Computed values

- SrNi2Ge2 [I4/mmm, #139], (100) facet, 6.3 Å slab: DFT (PBEsol) work function 3.74 eV
- VF4, isolated sheet: r2SCAN meta-GGA ionization energy 8.06 eV